Calculated properties

Task: estimate the HISS result for the N_O defect in anatase TiO₂ (net magnetization 1 μB (q = +2), 0 μB (q = +1), metastable geometry for q = +2) (remark: one charge is never the lowest (negative U); the host also self-traps holes; such values missed their lab check).
Answer: PL FWHM (0 K, hole capture, initial charge +1) 0.61 eV

Q: What does r2SCAN on HSE06 geometries give for the (Ti_Hf + Liᵢ) complex in monoclinic HfO₂ (charge -1, spin 1, about C1 symmetry, nucleus: O with 2 Hf at 2.00 to 2.02 Å and 1 Ti at 2.09 Å, 2.09 Å from the atom with the most spin) (remark: in a test radical the isotropic part was over 25% off the all-electron value)?
A: The ¹⁷O isotropic hyperfine coupling constant is 0.38 MHz and the electron–nuclear dipolar coupling constant T for ¹⁷O (A∥ = A_iso + 2T) is -0.73 MHz.

Task: estimate the r2SCAN+rVV10//rev-vdW-DF2 result for SiH₃ on the Ni-terminated (100) surface of δ-Ni₂Si (axes b < a < c) bearing 5.7 Cl atoms per nm² (surface cell area 1.05 nm²) (remark: the same calculation in rev-vdW-DF2 missed its lab check on clean surfaces).
Answer: ΔEf [SiH₄(g)/H₂(g) reference] -1.55 eV and coverage-induced change in adsorption energy from the clean surface (positive if weaker) 0.64 eV

Q: What does DFT-r2SCAN give for a threefold-coordinated As with a dangling bond (bonded to three Ga) near the HfO₂/GaAs(110) interface (1.2 Å into the GaAs from interface 2, the lower (110) face of GaAs against HfO2, total charge 0, reaction: As• + HCl → As-Cl + H) (remark: one path at one site in one model; not checked against measurements)?
A: The reaction energy ΔEr with non-interacting reactants and non-interacting products is 2.09 eV.

Q: What does r2SCAN with half a core hole give for the mean spectrum of 8 random O atoms in amorphous InGaO_x (In/Ga = 2/1) (pristine, quenched model 7, 1 eV broadening, energies calibrated against the measured ZnO peak) (remark: not checked against measurements; a learned potential made the glass)?
A: The maximum cross-section σ_max of the 1st of 2 O K-edge absorption peaks is 0.99 Mb and the oxygen K-edge photoabsorption cross section at peak 2 of 2 is 0.88 Mb.

Q: What does r2SCAN + T-matrix and Boltzmann transport give for the Cu_Sn defect in cassiterite (SnO₂) (within the relaxation time approximation at 300 K, 1 × 10^20 defects per cm^3, each with charge -1 and 2 unpaired electrons, no scattering by free carriers) (remark: this method missed its lab check on dopants that give free carriers; the defect's scattering is probably a little low; leaves out scattering by the defect's spin or reorientation)?
A: The phonon frequency at 50% thermal conductivity accumulation is 2.8 THz and the phonon mean free path Λ corresponding to a normalized cumulative thermal conductivity of 50% is 82 nm.

Task: estimate the PBEsol on r2SCAN geometries result for a single interstitial V atom in a-Ru₈₀P₂₀ (largest interstitial voids as initial sites, relaxed, arithmetic mean over sites) (remark: not checked against measurements; a learned potential made the glass).
Answer: solution energy with bulk vanadium as the reference state -0.46 eV and dissolution energy at the saddle point of the lowest-barrier hop, relative to bulk V 0.69 eV

Task: estimate the HSE06-D3(BJ)//r2SCAN+rVV10 result for the etch step (*Ge)(*Si)(*SiCl)SiCl + Cl(g) → (*Si)(*SiCl)SiCl2 + *Ge• (Cl• breaking the Si-Ge back bond, from the Si side; Ge in place of one of the site's Si neighbours) on (2×1) Si(100) with Cl on every dimer atom, one each (1.18 nm² surface cell) (remark: not checked against measurements; other bonds change too; without the halogen atom's spin-orbit coupling).
Answer: E(product) − E(separated reactants) -1.46 eV

Task: estimate the r2SCAN + T-matrix and Boltzmann transport result for the B_O defect in rhombohedral ZnInGaO₄ [#160] (B_O in an ordered model, O site with 3 Ga / 1 Zn nearest neighbours, defect charge +3, B displaced from the lattice site, interstitial-plus-vacancy-like, phonon–free-carrier scattering omitted, 1×10²⁰ cm⁻³) (remark: this method missed its lab check on dopants that give free carriers; the real, disordered material conducts heat much less well; its structure depends on the supercell's size).
Answer: average defect scattering rate of 0.5 THz phonons from mass contrast alone 3.2e-05 ns⁻¹, average defect scattering rate of 1 THz phonons from mass contrast alone 0.00050 ns⁻¹, average defect scattering rate of 1.5 THz phonons from mass contrast alone 0.0027 ns⁻¹, average defect scattering rate of 2 THz phonons from mass contrast alone 0.0060 ns⁻¹, average defect scattering rate of 3 THz phonons from mass contrast alone 0.032 ns⁻¹ and average defect scattering rate of 4 THz phonons from mass contrast alone 0.068 ns⁻¹

Task: estimate the DFT-r2SCAN result for Pd-doped Σ13 (431)[1̄11] symmetric tilt grain boundary in fcc Cu (solute concentration at the boundary of 1 atom/0.98 nm²) (remark: this method missed its lab check).
Answer: segregation energy at the most stable site, relative to a substitutional site in bulk Cu (negative = favorable segregation) -0.33 eV

Task: estimate the DFT-r2SCAN result for Nb on Si's site in 4H-SiC [P63mc] (in its lowest form at each charge) (remark: not checked against measurements).
Answer: defect relaxation volume for q = 0 8.6 Å3, strain derivative of the formation energy in charge state 0 under tensile biaxial strain in the (001) plane -282 meV/%, lowest slope of formation energy vs. tensile strain among defect orientations, uniaxial stress along [100], charge 0 -124 meV/% and strain sensitivity of the defect formation energy under [100] uniaxial tensile stress, signed maximum over orientations (q = 0) -91 meV/%

Task: estimate the DFT-HSE06 result for the (Sr_La + Hᵢ) complex in hexagonal La₂O₃ (charge -1, spin 1/2, about Cs symmetry, nucleus: La with 7 O at 2.35 to 2.74 Å, 4.84 Å from the atom with the most spin, mean of 2 alike) (remark: this charge is never the stable one).
Answer: integrated spin magnetization in the atom's Voronoi volume 0.003 electrons, l = 1 component of the spin population in the atom's PAW sphere 0.001 electrons, integrated d spin density inside the atomic PAW sphere 0.001 electrons and f component of the site's PAW-sphere spin magnetisation 0.001 electrons

Task: estimate the result of a mean-field microkinetic model on optB88-vdW//rev-vdW-DF2 (worse than guessing on published processes) for thermal ALD of CuAl2 on Al/Cu-terminated θ-CuAl2(101) from [Cu(Me-amd)]2, then AlCl3, then H2 (doses: 10 Pa for 2 s then 100 Pa for 10 s then 100 Pa for 10 s, with 5 s purges, Me-amd: N,N'-dimethylacetamidinate) (remark: this model missed its lab check; growth from the precursor alone may be false; the precursor already loosens a ligand as it lands; the model has no sink for the precursor's carbon, so any that stays limits growth; saturation is unsure, as dense layers rebuild the surface; no growth of CuAl2, with solid C favoured; that may be false, as this functional puts deposition too far uphill).
Answer: net GPC (Al, 100 °C) 0.00 atoms/nm² and net GPC (Cu, 100 °C) 0.026 atoms/nm²

Q: What does HSE06 ΔSCF on r2SCAN+rVV10 geometries give for a C atom (in C8H11O2Si; bonded to 3 H and O; one of 2 alike) of the adsorbed product of the step O-H* + SiPh(OMe)3 → O-SiPh(OMe)2* + MeOH on amorphous SiO₂ with a surface OH density of 4.1 nm⁻² (0.69 nm⁻² coverage) (remark: not checked against measurements; one small patch, and a learned potential made the glass; the surface is metastable, as it has a lower form; the product may have lower forms)?
A: The ΔBE(C 1s) referenced to C with 3 H neighbors and one O neighbor in gaseous SiPh(OMe)3 is 0.30 eV.

Q: What does DD-PBE0 on HSE06 geometries give for Mg on Zr's site next to a vacancy of O in monoclinic ZrO2 [P21/c] (charge -1, spin 1/2, on the O site with 3 Zr at a mean 2.09 Å, about C1 symmetry, nucleus: O with 4 Zr at 2.16 to 2.28 Å, 2.23 Å from the atom with the most spin)?
A: The ¹⁷O isotropic hyperfine coupling constant is -6.92 MHz, the electron–nuclear dipolar coupling constant T for ¹⁷O (A∥ = A_iso + 2T) is -1.51 MHz, the CQ(¹⁷O) is -0.59 MHz and the integrated spin magnetization in the atom's Voronoi volume is 0.011 electrons.

Task: estimate the DD-r2SCAN result for the Cd_Ga defect in monoclinic Ga₂O₃ (Ga site with O coordination number 6 and average bond distance 2.00 Å, supercell moment 1 μB for charge 0, 0 μB for charge -1) (remark: the host also self-traps holes; from an extrapolated curve; such barriers missed their lab check, and real ones can be far lower).
Answer: ΔEb for hole capture, q = -1 (classical, from potential energy curves along the configuration coordinate) 0.25 eV

Task: estimate the DFT-r2SCAN result for an O atom (bonded to 3 Ga; 2.78 Å from the defect) at an O vacancy with two H 4.2 and 7.2 Å away (charge +2; as one H on metal and a hydroxyl; the missing O was bonded to 3 Ga; the metals nearest to the vacant site are Ga at 1.9 Å, Ga at 2.2 Å, Ga at 2.3 Å, Ga at 3.0 Å and Ga at 3.0 Å) in amorphous InGaO_x (In/Ga = 1/5) (remark: such values missed their lab check; a learned potential made the glass).
Answer: C_Q (e²qQ/h) of ¹⁷O 6.89 MHz and quadrupolar asymmetry parameter ηQ 0.23

Task: estimate the ωB97M(2) with measured sublimation enthalpies result for the reaction Rh(EtCp)(chd)(g) + 9/2 CH3OH(g) → Rh(s) + 13/2 C2H4(g) + 9/2 HCHO(g) (chd: 1,3-cyclohexadiene) (remark: the same calculation in ωB97M-V missed its lab check).
Answer: ΔrH(298 K) 6.45 eV

Task: estimate the DFT-r2SCAN result for an In atom (bonded to 5 O; to 6 O without the defect; 3.93 Å from the defect) at an O vacancy (charge +2; the missing O was bonded to 4 In; nearest metals In at 2.1 Å, In at 2.3 Å, In at 2.6 Å, In at 2.7 Å and In at 3.3 Å) in amorphous-phase In₂O₃ (remark: such values missed their lab check, which had only other elements; a learned potential made the glass).
Answer: ¹¹⁵In quadrupolar coupling constant C_Q 246 MHz and quadrupolar asymmetry parameter ηQ 0.81

Task: estimate the HSE06 on r2SCAN geometries result for a Ga atom (bonded to 4 O; to 5 O without the defect; 3.99 Å from the defect) at an O vacancy (charge +2; the missing O was bonded to 3 Ga; nearest metals Ga at 2.0 Å, Ga at 2.2 Å, Ga at 2.2 Å, Ga at 3.1 Å and Ga at 3.6 Å) in amorphous GaZnO_x (Ga/Zn = 5/1) (remark: such values missed their lab check; a learned potential made the glass).
Answer: ⁷¹Ga quadrupolar coupling constant C_Q -27.7 MHz

Q: What does PBEsol ΔSCF on r2SCAN geometries give for Al on Ga's site next to Be on Ga's site in wurtzite GaN [P63mc] (charge -1, atom: Be with 4 N at 1.82 to 1.85 Å, part of the defect) (remark: such values missed their lab check, which had only other elements)?
A: The Be 1s core-level binding energy shift relative to substitutional Be on the Ga site in charge state -1 is 0.06 eV.

Q: What does DFT-r2SCAN give for the recoil ejection of Cl from the surface of initially adsorbate-free Al(111) slab with Cl added at an areal density of 7.3 nm⁻² (T = 0 K, cell area A = 0.83 nm², outward recoil ⊥ surface, outermost Cl bound to 1 surface Al)?
A: The bond length d_Cl–Al to the substrate before the impulse is 2.08 Å, the net Bader charge of the kicked chlorine atom prior to recoil is -0.80 e and the average net atomic charge (Bader) per Al atom bonded to it before the recoil is applied is 2.38 e.

Q: What does r2SCAN+rVV10 on r2SCAN geometries give for the recoil ejection of Mg from the surface of initially bare MgO(100), then modified (O replaced by 2 F: 2.8 per nm²) (kick along the outward normal to the Mg atom, which has 4 Mg-F bonds to the surface and is outermost, 1.41 nm² cell at 0 K) (remark: not checked against measurements)?
A: The frozen-geometry removal energy E_rem of neutral Mg is 14.15 eV.

Task: estimate the ωB97X-D3(BJ) result for the transition state of the gas-phase protolysis Cu(dmap)2 + (CH3)2NNH2 → Cu(CH3N(CH3)NH)(dmap) + Hdmap (doublet path; Hdmap: 1-dimethylamino-2-propanol, dmap: 1-dimethylamino-2-propoxide).
Answer: r(Cu–N) for the bond being broken 2.08 Å, MBO(Cu–N) for the breaking bond 0.57, r(H–N) for the bond being broken 1.21 Å, MBO(H–N) for the breaking bond 0.56, r(Cu–N) for the bond being formed 2.02 Å and Mayer bond order of the incipient Cu···N bond 0.60